Computed values

HfO$_{2}$ on SiO$_{2}$ (both amorphous), Hf atom (bonded to 7 O at 2.04 to 2.33 Å; 3.3 Å from the defect's centre; 0.2 Å into the amorphous HfO2 from the interface) at interstitial O (charge 0; 2.2 Å into the amorphous SiO2 from the interface) in a stack / HSE06 ΔSCF (remark: atoms' shifts narrowly missed their lab check; one small model of the interface; the frozen core made Hf's shifts 21% too large in test molecules) / Hf 4f chemical shift from the average binding energy in the bulk-like region of the amorphous HfO$_{2}$ in the absence of the defect: 0.87 eV
non-crystalline In–Ga–Zn oxide with [In]:[Ga]:[Zn] = 1:1:2, O atom (bonded to 3 Zn; to 1 In and 3 Zn without the defect; 3.37 Å from the defect) at an O vacancy (charge 0; the missing O was bonded to 1 Ga and 3 Zn; nearest metals Ga at 1.4 Å, Zn at 1.7 Å, Zn at 1.7 Å, Zn at 2.3 Å and Zn at 3.3 Å) / DFT-r2SCAN (remark: such values missed their lab check; a learned potential made the glass; the sign means little, as η is near 1) / ¹⁷O quadrupole coupling constant (C_Q): 1.90 MHz / quadrupole asymmetry parameter η: 0.97